Calculated properties

With DFT-PBEsol, we obtain for the C11b MoSi2 (112)[1-10] symmetric tilt GB with Mg on Si sites (1.22 solute atoms per nm²) (remark: not checked against measurements) a segregation energy at the most favorable site relative to the corresponding bulk MoSi2 site, negative if segregating of -0.63 eV.